According to DFT-r2SCAN, helium trapped by the aluminum vacancy in Ni2Al3 (#164) (lowest-energy Al site, He coordinated by 5 Ni and 3 Al) has a vibrational energy ħω of He in the fixed host (lowest of three modes) of 37 meV, a vibrational energy ħω of He in the fixed host (middle of three modes) of 37 meV and a vibrational energy ħω of He in the fixed host (highest of three modes) of 40 meV.